Simulation summary

Calculations on rhombohedral Ti4WC4N (space group No. 166) with PBEsol+DMFT yield a max. long-lived d moment (PM state) of 0.047 Bohr magnetons, a largest instantaneous d-electron local moment of 1.507 Bohr magnetons and a mass enhancement m*/m of 1.076.
Calculations on MnRuRhGa (space group R3m) (at 12 GPa) with PBEsol+DMFT yield a max. long-lived d moment (PM state) of 3.238 Bohr magnetons and a largest instantaneous d-electron local moment of 3.476 Bohr magnetons.
With PBEsol+DMFT, we obtain for tetragonal VBSbO (space group No. 129) (in the VBAsO lattice) a max. long-lived d moment (PM state) of 2.465 Bohr magnetons and a largest instantaneous d-electron local moment of 2.693 Bohr magnetons.
With PBEsol+DMFT, we obtain for hexagonal Ti2Se (space group No. 194) (in the Hf2Se lattice) a max. long-lived d moment (PM state) of 0.199 Bohr magnetons, a largest instantaneous d-electron local moment of 1.665 Bohr magnetons and a mass enhancement m*/m of 1.304.
With PBEsol+DMFT, we obtain for tetragonal YMn2Sn2 (space group No. 139) (remark: not the ground state) a max. long-lived d moment (PM state) of 3.560 Bohr magnetons and a largest instantaneous d-electron local moment of 3.696 Bohr magnetons.
Calculations on orthorhombic Ti3GeO (space group No. 63) (in the Zr3GeO lattice) with PBEsol+DMFT yield a max. long-lived d moment (PM state) of 0.261 Bohr magnetons, a largest instantaneous d-electron local moment of 1.665 Bohr magnetons and a mass enhancement m*/m of 1.374.
With PBEsol+DMFT, we obtain for tetragonal TiWMn (space group No. 107) (under biaxial strain of -1% in the (110) plane) a max. long-lived d moment (PM state) of 0.011 Bohr magnetons, a largest instantaneous d-electron local moment of 1.844 Bohr magnetons and a mass enhancement m*/m of 1.155.
Calculations on cubic W4CoGaS8 (space group No. 216) (in the Cr4CoGaS8 lattice) with PBEsol+DMFT yield a max. long-lived d moment (PM state) of 0.484 Bohr magnetons, a largest instantaneous d-electron local moment of 1.352 Bohr magnetons and a mass enhancement m*/m of 1.222.
With PBEsol+DMFT, we obtain for tetragonal MoSn2O6 (space group No. 136) a max. long-lived d moment (PM state) of 1.806 Bohr magnetons and a largest instantaneous d-electron local moment of 2.151 Bohr magnetons.
Calculations on orthorhombic NiAu2 (space group No. 65) (atomic ordering with Cmmm symmetry) with PBEsol+DMFT yield a max. long-lived d moment (PM state) of 0.472 Bohr magnetons, a largest instantaneous d-electron local moment of 1.010 Bohr magnetons and a mass enhancement m*/m of 2.722.
Calculations on rhombohedral Co2Se3 (space group No. 148) with PBEsol+DMFT yield a max. long-lived d moment (PM state) of 0.513 Bohr magnetons, a largest instantaneous d-electron local moment of 1.466 Bohr magnetons and a mass enhancement m*/m of 1.441.
With PBEsol+DMFT, we obtain for rhombohedral WMoRuCo3 (space group No. 160) a max. long-lived d moment (PM state) of 0.452 Bohr magnetons, a largest instantaneous d-electron local moment of 1.804 Bohr magnetons and a mass enhancement m*/m of 1.504.
Calculations on monoclinic PtCuF4 (space group No. 12) (in the PtAgF4 lattice) with PBEsol+DMFT yield a max. long-lived d moment (PM state) of 0.983 Bohr magnetons and a largest instantaneous d-electron local moment of 0.998 Bohr magnetons.
Calculations on rhombohedral WTa2VC3 (space group No. 160) with PBEsol+DMFT yield a max. long-lived d moment (PM state) of 0.140 Bohr magnetons, a largest instantaneous d-electron local moment of 1.796 Bohr magnetons and a mass enhancement m*/m of 1.074.
Calculations on orthorhombic Co5PdAl6 (space group No. 65) ([010] axis strained uniaxially by +1%) with PBEsol+DMFT yield a max. long-lived d moment (PM state) of 0.294 Bohr magnetons, a largest instantaneous d-electron local moment of 1.343 Bohr magnetons and a mass enhancement m*/m of 1.524.
With PBEsol+DMFT, we obtain for orthorhombic Cr2ZrTi2CN4 (space group No. 44) a max. long-lived d moment (PM state) of 2.392 Bohr magnetons and a largest instantaneous d-electron local moment of 2.829 Bohr magnetons.
Calculations on SrFe2Se4 (space group I4/m) (+2.4% biaxial strain in the (001) plane) with PBEsol+DMFT yield a max. long-lived d moment (PM state) of 1.129 Bohr magnetons, a largest instantaneous d-electron local moment of 2.104 Bohr magnetons and a mass enhancement m*/m of 2.401.
With PBEsol+DMFT, we obtain for Zr2CoAs2 (space group P63/mmc) a max. long-lived d moment (PM state) of 0.517 Bohr magnetons, a largest instantaneous d-electron local moment of 1.407 Bohr magnetons and a mass enhancement m*/m of 1.909.
Calculations on trigonal BaMnWO6 (space group No. 149) with PBEsol+DMFT yield a max. long-lived d moment (PM state) of 2.955 Bohr magnetons and a largest instantaneous d-electron local moment of 3.157 Bohr magnetons.
With PBEsol+DMFT, we obtain for cubic Fe2MnNi (space group No. 225) a max. long-lived d moment (PM state) of 2.765 Bohr magnetons and a largest instantaneous d-electron local moment of 3.194 Bohr magnetons.
Calculations on triclinic CuV2O6 (space group No. 2) ([001] axis strained uniaxially by -2%) with PBEsol+DMFT yield a max. long-lived d moment (PM state) of 0.801 Bohr magnetons and a largest instantaneous d-electron local moment of 0.932 Bohr magnetons.
With PBEsol+DMFT, we obtain for Co3PdPtNi3 (space group Fmmm) a max. long-lived d moment (PM state) of 1.530 Bohr magnetons, a largest instantaneous d-electron local moment of 1.860 Bohr magnetons and a mass enhancement m*/m of 3.630.
Calculations on LiNbFeSn (space group F-43m) (-0.5% biaxial strain in the (001) plane) with PBEsol+DMFT yield a max. long-lived d moment (PM state) of 0.076 Bohr magnetons and a largest instantaneous d-electron local moment of 1.738 Bohr magnetons.
With PBEsol+DMFT, we obtain for tetragonal TiW2Mn (space group No. 129) (under biaxial strain of +1.2% in the (001) plane) a max. long-lived d moment (PM state) of 0.202 Bohr magnetons, a largest instantaneous d-electron local moment of 1.938 Bohr magnetons and a mass enhancement m*/m of 1.164.
With PBEsol+DMFT, we obtain for orthorhombic Pb3ZrTiRuO9 (space group No. 38) (under biaxial strain of +1.2% in the (100) plane) a max. long-lived d moment (PM state) of 1.495 Bohr magnetons, a largest instantaneous d-electron local moment of 1.952 Bohr magnetons and a mass enhancement m*/m of 4.148.
Calculations on tetragonal ZrTiPt2Si2 (space group No. 115) with PBEsol+DMFT yield a max. long-lived d moment (PM state) of 0.000 Bohr magnetons and a largest instantaneous d-electron local moment of 1.566 Bohr magnetons.
Calculations on orthorhombic La2Cu2O5 (space group No. 55) (under biaxial strain of -1.6% in the (100) plane) with PBEsol+DMFT yield a max. long-lived d moment (PM state) of 0.773 Bohr magnetons and a largest instantaneous d-electron local moment of 0.918 Bohr magnetons.
With PBEsol+DMFT, we obtain for hexagonal Zr3Ti3GaBi2 (space group No. 189) (under biaxial strain of +0.8% in the (0001) plane) a max. long-lived d moment (PM state) of 0.107 Bohr magnetons, a largest instantaneous d-electron local moment of 1.651 Bohr magnetons and a mass enhancement m*/m of 1.099.
With PBEsol+DMFT, we obtain for Mn3Co4Pt (space group P-4m2) a max. long-lived d moment (PM state) of 2.868 Bohr magnetons and a largest instantaneous d-electron local moment of 3.226 Bohr magnetons.
Calculations on monoclinic LaRuPbSi (space group No. 11) with PBEsol+DMFT yield a max. long-lived d moment (PM state) of 0.083 Bohr magnetons, a largest instantaneous d-electron local moment of 1.452 Bohr magnetons and a mass enhancement m*/m of 1.057.
With PBEsol+DMFT, we obtain for orthorhombic Fe5Co6In (space group No. 71) (under biaxial strain of +1.6% in the (001) plane, other dimensions fixed) a max. long-lived d moment (PM state) of 2.505 Bohr magnetons and a largest instantaneous d-electron local moment of 2.732 Bohr magnetons.
With PBEsol+DMFT, we obtain for BeNi2Si (space group P4/mmm) a max. long-lived d moment (PM state) of 0.034 Bohr magnetons, a largest instantaneous d-electron local moment of 0.926 Bohr magnetons and a mass enhancement m*/m of 1.139.